Computed values

Formula  System  Functional  Remark  C 1s binding energy (referenced to the vacuum level of the adsorbate-free surface, calibrated to one measured line) [eV]
HfO2(001) (monoclinic, aminated, 3.8 bridging NH2 + 3.8 bridging OH per nm²)  C atom (in C5HF6O2; bonded to O and 2 C; one of 2 alike) of reacted hexafluoroacetylacetone (enol) (split into C5HF6O2 (on Hf) and H (on O)), coverage 0.95 per nm²  r²SCAN ΔSCF on r²SCAN+rVV10 geometries  its lab check passed, but had no case like this; the surface is metastable, as it has a lower form; other products may be lower; less sure, as electrons probably drifted into a level that the hole pulls down  291.94